compound & system & functional & result \\
\hline
hexagonal molybdenum(IV) telluride & Al_i center & r2SCAN+rVV10 & nearest-neighbour Al–Te distance, charge state +1 2.77 Å \\
α-diantimony tritelluride & Al_Sb center & r2SCAN+rVV10 & nearest-neighbour Al–Te distance, charge state 0 2.80 Å; Δr(Al) from the lattice site, q = 0 0.19 Å \\